Formula	Space group	Functional	Result
Zn3STe2	Imm2	DFT (PBEsol)	bulk elastic modulus 58 GPa
CoPtSi	P4/nmm	PET-OMat-S (machine-learned potential)	lowest optical-branch frequency at the BZ center (negative for an imaginary mode) 83.29 1/cm